## m-HfO2, sulfur substitutional on oxygen adjacent to a missing oxygen atom
r2SCAN results
remark: S_O–v_O(+6) is lower with its parts further apart; S_O–v_O(+6) has rearranged away from the named sites; S_O–v_O(+6) may not be converged; the host may rearrange around S_O–v_O(+6); a level of S_O–v_O may be missing
metastable transition level above valence band (+6/+5): 0.34 eV